First-principles data

Q: What does PBEsol give for sodium metaborate [I-42d]?
A: The energy of formation is -2.26 eV per atom.
As measured, NaBO2 (R-3c) has a formation enthalpy of -977 kJ/mol (298 K).

Q: What does PET-OMat-S (machine-learned potential) give for the Nb-Au compound NbAu₄ [I4/m]?
A: The volume is 17.8 Å³ per atom.